Simulation summary

clean (0001) surface of cobalt, surface Co atom (bonded to 9 Co, and to 2 Si of the adsorbate; 0.1 Å above the adsorbate-free surface's top heavy atom) beside intact adsorbed Si2H6, coverage 1.19 per nm² | RPBE ΔSCF on r2SCAN+rVV10 geometries (remark: its lab check passed, but had no case like this; partly dissociated, with a bond stretched by over 18%; its calibration, in a metal, may not carry over; at best metastable, as a reacted form is lower; about the mean of a spin-split line) | Co 2p3/2 BE (vs. EF, one-point calibration to experiment) 778.36 eV